We ran ωB97M-V/SMD//B3LYP-D4 on the Ge(OH)₃-SiH₃ SiGe cluster at the second transition state of aqueous ClO⁻ oxidation of its Ge-Si bond (3 further explicit waters, etchant at 1 mol/L, multistep oxidation; at this point: Ge-O forms, Ge-Si breaks and O-Cl breaks) and found that its bond order (Wiberg) of the Ge–Si linkage to the departing fragment is 0.86, its central Ge atomic charge (IAO) is 1.28 e, its net atomic charge of the leaving Si from IAO population analysis is 0.49 e and its forming-bond Ge–O Wiberg index is 0.08.

When the second transition state for hydrolysis of the Ge–Si bond in the SiGe cluster model Ge(OH)F₂-SiH₃ in water (3 further explicit waters, in pure water, associative path; at this point: Ge-Si breaks and H transfer) is calculated with ωB97M-V/SMD//B3LYP-D4, the bond order (Wiberg) of the Ge–Si linkage to the departing fragment is 0.39, the central Ge atomic charge (IAO) is 1.60 e and the net atomic charge of the leaving Si from IAO population analysis is 0.57 e.

We ran ωB97M-V/SMD//B3LYP-D4 on the first transition state in the aqueous cleavage of the Ge-Si bond of Ge(OH)2-Si on an edge of a ten-atom cage cut from silicon and capped with H, as on a (100) face, with Si elsewhere (a cluster model of SiGe) by HF (3 further explicit waters, etchant at 1 mol/L, associative path; at this point: Ge-F forms) and found that its bond order (Wiberg) of the Ge–Si linkage to the departing fragment is 0.93, its central Ge atomic charge (IAO) is 0.88 e, its net atomic charge of the leaving Si from IAO population analysis is 0.06 e and its forming-bond Ge–F Wiberg index is 0.13.

When the transition state in the aqueous oxidation of the Ge-Si bond of GeH(SiH3)(OH)-SiH3 (a cluster model of SiGe) by H2SO5 (3 further explicit waters, etchant at 1 mol/L, its parts already together, one-step oxidation; at this point: Ge-O forms, Si-O forms, Ge-Si breaks, O-O breaks and 3 H transfers) is calculated with ωB97M-V/SMD//B3LYP-D4, the bond order (Wiberg) of the Ge–Si linkage to the departing fragment is 0.74, the central Ge atomic charge (IAO) is 0.39 e, the net atomic charge of the leaving Si from IAO population analysis is 0.67 e and the forming-bond Ge–O Wiberg index is 0.14.